{"compound": "tetragonal CaBi", "space_group": "P4/mmm", "method": "r2SCAN+rVV10", "spectral width of the hyperbolic regime [eV]": 1.66, "average imaginary part of the interband relative permittivity (800–2500 nm)": 1.1}